Simulation summary

* thermal ALD cycle MoOCl4 / purge / B2H6 / purge for Mo on Mo(111), doses: 10 Pa for 2 s then 100 Pa for 10 s, with 5 s purges: a mean-field microkinetic model on r2SCAN+rVV10//rev-vdW-DF2 (worse than guessing on published processes) (remark: this model missed its lab check; saturation is unsure, as dense layers rebuild the surface; no growth of Mo, with solid B2O3 favoured; that may be false, as this functional puts deposition too far uphill) net GPC (Mo, 100 °C) 0.00 atoms/nm², net GPC (Mo, 200 °C) 0.0080 atoms/nm²
* thermal ALD of MoSi2 on Mo/Si-terminated tetragonal MoSi2(110) from MoH2Cp2, then SiH4, doses: 10 Pa for 2 s then 100 Pa for 10 s, with 5 s purges: a mean-field microkinetic model on RPBE//rev-vdW-DF2 (worse than guessing on published processes) (remark: this model missed its lab check; the precursor already loosens a ligand as it lands; the model has no sink for the precursor's carbon, so any that stays limits growth; no growth of MoSi2, with solid C favoured; that may be false, as this functional puts deposition too far uphill) net GPC (Mo, 400 °C) 0.00 atoms/nm², net GPC (Si, 400 °C) 0.00 atoms/nm²
* Mo5Si3 film grown by thermal ALD from sequential Mo(C6H6)2 and Si3H8 exposures, in that order, on Si-terminated Mo5Si3(110), doses: 10 Pa for 2 s then 100 Pa for 10 s, with 5 s purges: a mean-field microkinetic model on r2SCAN+rVV10//rev-vdW-DF2 (worse than guessing on published processes) (remark: this model missed its lab check; the model has no sink for the precursor's carbon, so any that stays limits growth; no growth of Mo5Si3, with solid SiC favoured; that may be false, as this functional puts deposition too far uphill) net GPC (Mo, 400 °C) 0.00 atoms/nm², net GPC (Si, 400 °C) 0.00 atoms/nm²
* thermal ALD of Mo2N on Mo/N-terminated β-Mo2N(001) from MoH2Cp2, then H2, then NH3, doses: 10 Pa for 2 s then 100 Pa for 10 s then 100 Pa for 10 s, with 5 s purges: a mean-field microkinetic model on rev-vdW-DF2 (worse than guessing on published processes) (remark: this model missed its lab check; the model lacks some of a nitride's states, so a lack of growth may be false; the precursor already loosens a ligand as it lands; the model has no sink for the precursor's carbon, so any that stays limits growth; saturation is unsure, as dense layers rebuild the surface; no growth of Mo2N, with solid C favoured; that may be false, as this functional puts deposition too far uphill; not yet steady) net GPC (Mo, 200 °C) 0.023 atoms/nm², net GPC (N, 200 °C) 0.023 atoms/nm²